GeSi2C2Sn (space group Imm2) / r²SCAN / V/N 14.8 Å³ per atom
PbBi2ZrO6 (space group R3), R3 order with 20% unlike pairs / GGA-PBE (remark: doubtful: it includes the strain energy of another functional's geometry) / ΔE_f -1.74 eV per atom
Pd6GeSi5 (space group P4mm) / GGA-PBEsol / V/N 14.2 Å³ per atom
GeSi2 (space group P-3m1) / GFN1-xTB (tight binding) / frequency of the lowest Γ-point optical mode (negative values denote imaginary frequencies) 60.65 cm⁻¹